Computed values

hexagonal Ga3N2P [P6_3mc], 3 GPa by r²SCAN => DOS near E_F (about ±0.4 eV) 0.049 states/eV per atom
RuCo2PdSi8 [Pmmm] by r2SCAN+rVV10 => DOS near E_F (about ±0.4 eV) 0.277 states/eV per atom
monoclinic Ti3SiSe8 [C2/m], (100)-plane biaxial strain: -2.4% by r2SCAN+rVV10 => DOS near E_F (about ±0.4 eV) 0.264 states/eV per atom
trigonal TaSiC2 [P3m1] by GGA-PBEsol => DOS near E_F (about ±0.4 eV) 0.240 states/eV per atom
trigonal TaSi5C6 [P3m1], +3% equibiaxial strain in (0001), other strain components zero by r2SCAN+rVV10 => DOS near E_F (about ±0.4 eV) 0.147 states/eV per atom
rhombohedral ordered PdSe0.75S1.25 [R3], (0001)-plane biaxial strain: +0.8% by MS2 => DOS near E_F (about ±0.4 eV) 0.586 states/eV per atom
monoclinic Re3SnS6Se2 [Pm] by r2SCAN+rVV10 => DOS near E_F (about ±0.4 eV) 0.245 states/eV per atom
tetragonal intermetallic YCu4Al8 [I4/mmm], +3% equibiaxial strain in (001), other strain components zero by GGA-PBEsol => DOS near E_F (about ±0.4 eV) 0.293 states/eV per atom, elastic strain energy 20.07 meV atom⁻¹, average in-plane stress (σ_xx + σ_yy)/2 (tensile > 0) 6.843 GPa
tetragonal niobium tungsten chromium nitride (NbWCr2N2) [P4/nmm], +1.5% equibiaxial strain in (100), other strain components zero by GGA-PBEsol => DOS near E_F (about ±0.4 eV) 0.451 states/eV per atom, elastic strain energy 10.86 meV atom⁻¹, average in-plane stress (σ_xx + σ_yy)/2 (tensile > 0) 10.15 GPa
hexagonal tantalum vanadium nitride (TaVN2) [P-6], (0001)-plane biaxial strain: +1% by vdW-DF-cx => DOS near E_F (about ±0.4 eV) 0.236 states/eV per atom
Ge6Si5C [P3m1], -2.4% biaxial strain in the (11-20) plane, other dimensions held by GFN1-xTB (tight binding) => DOS near E_F (about ±0.4 eV) 0.148 states/eV per atom
orthorhombic hafnium niobium titanium oxide (HfNbTi2O8) [Pmmm] by r²SCAN => DOS near E_F (about ±0.4 eV) 0.458 states/eV per atom
orthorhombic indium silver oxide (InAgO) [Cmme] by GGA-PBEsol => DOS near E_F (about ±0.4 eV) 0.125 states/eV per atom
cubic nickel oxide (Ni3O4) [Fd-3m] by GGA-PBEsol => DOS near E_F (about ±0.4 eV) 0.625 states/eV per atom
siderite (FeCO3), FM state by GGA-PBEsol => DOS near E_F (about ±0.4 eV) 0.673 states/eV per atom, spin polarisation near the Fermi level -100 %, highest spin magnetic moment among all atomic sites 3.392 μB; vs expt.: FeCO3 (calcite type, R-3c): ordered moment 5 μB (for Fe, neutron diffraction)
HfW2TiO8 [Cmm2], -0.75% biaxial strain in the (001) plane by GGA-PBE => DOS near E_F (about ±0.4 eV) 0.469 states/eV per atom, elastic strain energy 1.482 meV atom⁻¹, average in-plane stress (σ_xx + σ_yy)/2 (tensile > 0) -2.407 GPa
Pt4SSe4Te3 [P3m1] by PBE+D3(BJ) (remark: doubtful: the average over energy may be far from the value at the Fermi level itself, and can even change the other way) => DOS near E_F (about ±0.4 eV) 0.327 states/eV per atom
monoclinic yttrium scandium nitride (YSc2N3) [C2/m] by DFT-LDA => DOS near E_F (about ±0.4 eV) 0.045 states/eV per atom
monoclinic Ti3ZrSe6Te2 [Pm] by PBE+D3(BJ) => DOS near E_F (about ±0.4 eV) 0.355 states/eV per atom
Al4HfZrC5 [R3m], +1.5% biaxial strain in the (0001) plane by r²SCAN => DOS near E_F (about ±0.4 eV) 0.143 states/eV per atom, elastic strain energy 7.810 meV atom⁻¹, average in-plane stress (σ_xx + σ_yy)/2 (tensile > 0) 6.941 GPa
trigonal HfPb5C3Ge3 [P3m1], 4 GPa by r2SCAN+rVV10 => DOS near E_F (about ±0.4 eV) 0.408 states/eV per atom
hexagonal intermetallic CaPt2Al9 [P6/mmm], (0001)-plane biaxial strain: -1% by GGA-PBE (remark: doubtful) => DOS near E_F (about ±0.4 eV) 0.317 states/eV per atom
W2MoTaS8 [P3m1] by GFN1-xTB (tight binding) => DOS near E_F (about ±0.4 eV) 0.237 states/eV per atom
monoclinic iron nickel oxide (FeNi5O6) [C2/m], +2% equibiaxial strain in (001), other strain components zero by GGA-PBE (remark: not the ground state; doubtful) => DOS near E_F (about ±0.4 eV) 0.571 states/eV per atom, spin polarisation near the Fermi level -55.51 %, elastic strain energy 8.790 meV atom⁻¹